With Stillinger-Weber (force field), we obtain for Zn₂Cd₂Se₂TeS [No. 156] (superlattice, 1/1 stacking) a Hill shear modulus of 32.47 GPa, an E_Hill of 83.88 GPa, a C11 of 117.1 GPa, a C12 of 49.90 GPa, a C13 of 39.75 GPa and a C33 of 112.2 GPa.

With optB88-vdW, we obtain for a two-dimensional crystal of gallium(II) sulfide an E_vac − E_VBM of 6.55 eV.

Calculations on WTaCN [No. 156] (superlattice, 1/1 stacking) with DFT (PBE) yield a calculated band-gap energy of 0.00 eV.

Calculations on Fe2Pt4CuNi [Pmma] (2 + 2 superlattice) with EAM (force field) yield a Hill shear modulus of 55.12 GPa, an E_Hill of 151.9 GPa, a VRH Poisson's ratio of 0.378, an aggregate compressional wave velocity VP of 4.130 km/s, a transverse wave speed cT in a polycrystalline solid of 1.829 km/s and an elastic Debye temperature θD of 262.9 K.

With rVV10, we obtain for PbSnSSe [No. 31] (superlattice, 4/4 stacking) a heat of formation of -0.57 eV atom⁻¹.

Calculations on Mn₂SbAs [No. 187] (superlattice, 1/1 stacking) with DFT (PBEsol) yield a density ρ of 7.549 g cm⁻³, an average nearest-neighbor distance of 2.538 Å, a unit-cell edge length a of 3.735 Å, a c of 5.581 Å, an average distance from Sb to its 6 nearest neighbors of 2.636 Å and an average distance from As to its 6 nearest neighbors of 2.505 Å.

With PBE+D3(BJ), we obtain for a two-dimensional crystal of VPO₃ (bilayer, parallel stacking, O above subsurface O) (remark: doubtful: the run may have ended in a false, metastable or unconverged electronic or spin state) a maximum local spin moment of 2.256 Bohr magnetons.

Calculations on cubic gallium antimonide with DFT (PBEsol) yield a volume per atom of 28.5 Å^3/atom.

With hybrid DFT (HSE06), we obtain for a two-dimensional crystal of MoSSe a calculated band-gap energy of 2.16 eV.

With DFT (PBE), we obtain for CsCl-type rubidium bromide [No. 221] a hole effective mass mh* harmonically averaged over directions of 1.295 m_e.

Calculations on TiGeO₄ [No. 51] (superlattice, 2/2 stacking) with DFT (PBEsol) yield an average distance from Ti to its 6 nearest neighbors of 1.947 Å.

With DFT (PBEsol), we obtain for Cu₄NbTaTi₂ [No. 123] a heat of formation of 0.08 eV atom⁻¹.

With GLLB-SC, we obtain for magnesium germanium phosphide [No. 122] (remark: doubtful) an electron band mass of 0.42 m_e.

Calculations on Al₂In₂PNSb₂ [No. 156] (superlattice, 2/2 stacking) with DFT (PBEsol) yield a volume per atom of 24.4 Å^3/atom.

With DFT (r2SCAN), we obtain for CdHgS2 [P3m1] (3 + 3 superlattice) a calculated band-gap energy of 0.39 eV.

Calculations on a two-dimensional crystal of zirconium(IV) sulfide with PBE+D3(BJ) yield an E_vac − E_VBM of 6.40 eV.